First-principles data

r2SCAN with HSE06 band edges gives the point defect B(Sn) in half-Heusler NiSnZr (in the growth that favours it most) a formation energy with Fermi level in mid gap of 3.13 eV.